{"formula": "monoclinic TaV2Te6", "sg": "No. 12", "xc": "r²SCAN+rVV10", "N(E_F) including spin-orbit coupling [per eV per atom]": 0.23}
{"formula": "tetragonal La2Cu3Zn4Al", "sg": "No. 115", "xc": "r2SCAN", "minimum copper–zinc bond distance d_min [Å]": 2.50, "minimum zinc–aluminum bond distance d_min [Å]": 2.54, "minimum lanthanum–copper bond distance d_min [Å]": 3.20}
{"formula": "La4FeAu", "sg": "C2/c", "xc": "r2SCAN", "minimum lanthanum–iron bond distance d_min [Å]": 2.88, "minimum lanthanum–gold bond distance d_min [Å]": 3.18}
{"formula": "rhombohedral Fe3Co2Rh2", "sg": "No. 166", "xc": "r2SCAN", "net magnetic moment μ [μB per atom]": 2.17}